Simulation summary

| crystal | symmetry | theory | result |
|---|---|---|---|
| La2YGa | No. 123 | r2SCAN | computed band gap E_g 0.00 eV |
| Hf4In2C3 | No. 164 | r2SCAN+rVV10 | formation energy per atom -0.85 eV/atom |